Calculated properties

1. TiNbRu2 (space group P4/mmm): hybrid DFT (HSE06) E_f -0.66 eV per atom
2. ScRhNiZn (space group F-43m, cubic): DFT (PBEsol) E_f -0.59 eV per atom